At the r2SCAN+rVV10 level, indium vanadium oxide (In2V2O7) (space group C2/m) shows a volume of 13.2 Å³ per atom.

According to DFT-HSE06, Ca6ScCr(BO3)6 (space group R-3) has a formation energy of -2.93 eV per atom.

At the DFT-r2SCAN level, strontium iron oxide (Sr10Fe10O29) (space group Pmmm) shows a formation energy of -2.30 eV per atom.

At the DFT-r2SCAN level, strontium titanium oxide (Sr3TiO5) (space group I4/mcm) shows a density of 4.77 g/cm³, an energy above competing phases of 63 meV/atom and a cohesive energy of 5.89 eV/atom.